The reaction O-Hf(C5H5)(NMe2)2* + H2O → O-Hf(C5H5)(NMe2)(OH)* + HNMe2 (co-reactant's ligand exchange; following O-H* + HfCp(NMe2)3 → O-Hf(C5H5)(NMe2)2* + HNMe2; the grafted Hf is bonded to one O of the surface) on α-cristobalite SiO2(101) with 4.9 single silanols per nm² (1.63 nm² cell) was studied in rev-vdW-DF2//r²SCAN+rVV10 (remark: not checked against measurements), where its energy of adsorption before reaction, with negative values for bound states equals -0.72 eV, its energy change on going from the separated reactants to the separated products equals -0.61 eV, its reaction energy ΔE, separated reactants → adsorbed products (before desorption) equals -0.85 eV and its desorption energy of the gaseous product equals 0.25 eV.
The reaction H2O(g) → OH* + H* (dissociative adsorption) at two neighbouring top atoms (bare Si and bare Si) on H-covered Si(111) surface, apart from the reacting sites (1.15 nm² surface cell) was studied in r²SCAN+rVV10 (remark: not checked against measurements), where its energy of adsorption before reaction, with negative values for bound states equals -0.80 eV and its E(product) − E(separated reactants) equals -2.92 eV.